crystal, case, theory, remark, result
solid Sn(C12H28NP2Te2)2 (C12H28NP2Te2 has SMILES CC(C)P(=[Te])(N=P([Te-])(C(C)C)C(C)C)C(C)C), "molecular crystal, space group C2/c, 4 formula units per primitive cell", r2SCAN+rVV10//rev-vdW-DF2, the same calculation in rev-vdW-DF2 missed its lab check on differences between like compounds, "static-lattice sublimation energy 223.8 kJ/mol; ΔH_subl at 298 K (est., static energy less 2RT) 218.8 kJ/mol"
solid IrF6, "molecular crystal, space group Pnma, 4 formula units per primitive cell", rev-vdW-DF2, this method missed its lab check on differences between like compounds; this functional's sublimation energies depend on the pseudopotentials, static-lattice sublimation energy 38.4 kJ/mol; enthalpy of sublimation at 298 K 33.3 kJ/mol; cohesive energy of the crystal relative to unrelaxed molecules 38.4 kJ/mol; energy of the gas-phase optimised molecule relative to the isolated molecule in its crystal conformation 0.0 kJ/mol
the sublimation Ga2(OSiMe3)2Cl4(s) → Ga2(OSiMe3)2Cl4(g), "molecular crystal, space group P21/c, 2 formula units per primitive cell, hypothetical packing copied from the Al analogue", r2SCAN+rVV10//rev-vdW-DF2, the same calculation in rev-vdW-DF2 missed its lab check on differences between like compounds, static-lattice sublimation energy 106.7 kJ/mol; enthalpy of sublimation at 298 K 102.0 kJ/mol
solid Ir(C6H8)(C5H4Me) (C6H8 has SMILES C1=CCCC=C1), "molecular crystal, space group P21/c, 4 formula units per primitive cell", rev-vdW-DF2, this method missed its lab check on differences between like compounds; this functional's sublimation energies depend on the pseudopotentials, static-lattice sublimation energy 101.9 kJ/mol; enthalpy of sublimation at 298 K 96.3 kJ/mol; cohesive energy of the crystal relative to unrelaxed molecules 102.7 kJ/mol; energy of the gas-phase optimised molecule relative to the isolated molecule in its crystal conformation -0.8 kJ/mol
solid V(NMe2)4, "molecular crystal, space group P-1, 4 formula units per primitive cell", rev-vdW-DF2, this method missed its lab check on differences between like compounds; this functional's sublimation energies depend on the pseudopotentials, static-lattice sublimation energy 88.8 kJ/mol; enthalpy of sublimation at 298 K 84.6 kJ/mol; cohesive energy of the crystal relative to unrelaxed molecules 89.7 kJ/mol; energy of the gas-phase optimised molecule relative to the isolated molecule in its crystal conformation -1.0 kJ/mol
sublimation Ti2(C6H15NSi)2(NMe2)4(s) → Ti2(C6H15NSi)2(NMe2)4(g) (C6H15NSi has SMILES CC(C)(C)[Si](C)(C)[N-2]), "molecular crystal, space group P21/c, 2 formula units per primitive cell", rev-vdW-DF2, this method missed its lab check on differences between like compounds; this functional's sublimation energies depend on the pseudopotentials, static-lattice sublimation energy 149.7 kJ/mol; enthalpy of sublimation at 298 K 146.6 kJ/mol; cohesive energy of the crystal relative to unrelaxed molecules 152.8 kJ/mol; energy of the gas-phase optimised molecule relative to the isolated molecule in its crystal conformation -3.2 kJ/mol
sublimation 1/4 Cu4(hmds)4(s) → CuC6H18NSi2(g), "molecular crystal, space group P2/c, 2 formula units per primitive cell", rev-vdW-DF2, this method missed its lab check on differences between like compounds; this functional's sublimation energies depend on the pseudopotentials, "static-lattice sublimation energy 278.8 kJ/mol; ΔH_subl at 298 K (est., static energy less 2RT) 273.8 kJ/mol"
the sublimation 1/2 Cu2(C11H23N2O)2(s) → CuC11H23N2O(g) (C11H23N2O has SMILES CC(C)N=C([N-]C(C)C)OC(C)(C)C), "molecular crystal, space group Pbca, 4 formula units per primitive cell", r2SCAN-D4//rev-vdW-DF2, the same calculation in rev-vdW-DF2 missed its lab check on differences between like compounds, static-lattice sublimation energy 318.1 kJ/mol; enthalpy of sublimation at 298 K 311.0 kJ/mol
the sublimation Ga2(C8H14BO)2(Me)4(s) → Ga2(C8H14BO)2(Me)4(g) (C8H14BO has SMILES [O-]B1C2CCCC1CCC2), "molecular crystal, space group Ibam, 2 formula units per primitive cell", r2SCAN+rVV10//rev-vdW-DF2, the same calculation in rev-vdW-DF2 missed its lab check on differences between like compounds, "static-lattice sublimation energy 146.1 kJ/mol; ΔH_subl at 298 K (est., static energy less 2RT) 141.1 kJ/mol"
solid Al(thf)Cl3, "molecular crystal, space group P21, hypothetical packing copied from the Ga analogue", rev-vdW-DF2, this method missed its lab check on differences between like compounds; this functional's sublimation energies depend on the pseudopotentials, static-lattice sublimation energy 105.0 kJ/mol; enthalpy of sublimation at 298 K 100.4 kJ/mol; cohesive energy of the crystal relative to unrelaxed molecules 114.4 kJ/mol; energy of the gas-phase optimised molecule relative to the isolated molecule in its crystal conformation -9.4 kJ/mol
solid Sc(C5Me5)(C4H14NSi2)2 (C4H14NSi2 has SMILES C[SiH](C)[N-][SiH](C)C), "molecular crystal, space group P-1, 2 formula units per primitive cell, an ordered model of a disordered crystal", rev-vdW-DF2, this method missed its lab check on differences between like compounds; this functional's sublimation energies depend on the pseudopotentials, "static-lattice sublimation energy 135.6 kJ/mol; ΔH_subl at 298 K (est., static energy less 2RT) 130.7 kJ/mol; cohesive energy of the crystal relative to unrelaxed molecules 141.3 kJ/mol; energy of the gas-phase optimised molecule relative to the isolated molecule in its crystal conformation -5.7 kJ/mol"
solid Mo(C15H22)(CO)3 (C15H22 has SMILES Cc1ccc2c(c1)C(C)(C)CCCC2C), "molecular crystal, space group P212121, 4 formula units per primitive cell, hypothetical packing copied from the Cr analogue", rev-vdW-DF2, this method missed its lab check on differences between like compounds; this functional's sublimation energies depend on the pseudopotentials, "static-lattice sublimation energy 129.0 kJ/mol; ΔH_subl at 298 K (est., static energy less 2RT) 124.0 kJ/mol; cohesive energy of the crystal relative to unrelaxed molecules 134.0 kJ/mol; energy of the gas-phase optimised molecule relative to the isolated molecule in its crystal conformation -5.0 kJ/mol"